Calculated properties

According to PET-OMAD-S (machine-learned potential), Pb3Ge5 in Pm has a bulk elastic modulus of 45 GPa.
At the r²SCAN level, N1 Ta1 in P6_3/mmc shows a density of states N(E) averaged over approximately EF ± 0.2 eV of 0.245 states/eV per atom.